Calculated properties

## dissociation of adsorbed MoO2I2 into adsorbed MoOI2 and O on Zn-precovered Mo(110) (14.3 Zn atoms per nm²), supercell area of 1.12 nm²
harmonic transition-state theory on RPBE//rev-vdW-DF2 results
remark: DFT didn't follow the whole path; may be too fast, as any rise to the separated fragments isn't counted
log10 of the reaction probability per collision from the gas (300 °C): -15.4

## N2H4* → 2 NH2* on NH-precovered Ru(10-15) (8.9 NH/nm²), supercell area of 1.35 nm²
harmonic transition-state theory on optB88-vdW//rev-vdW-DF2 results
remark: the same calculation in rev-vdW-DF2 missed its lab check on clean surfaces' barriers; the layer rearranges into a higher form than its reference, and a lower one may exist; any barrier to entering the layer is left out
log10 of the reaction probability per collision from the gas (300 °C, if the layer doesn't block it): -0.4

## the reaction Rh(EtCp)(chd)* → Rh(cyclo[C(CHCH3)CHCHCHCH])(chd)* + H* on Rh(111) precovered with 1.3 (EtCp) per nm², 1.57 nm² cell, chd: 1,3-cyclohexadiene
harmonic transition-state theory on optB88-vdW//rev-vdW-DF2 results
remark: the same calculation in rev-vdW-DF2 missed its lab check on clean surfaces' barriers; any barrier to entering the layer is left out; may be too fast, as any rise to the separated fragments isn't counted
log10 of the reaction probability per collision from the gas (300 °C, if the layer doesn't block it): 0.0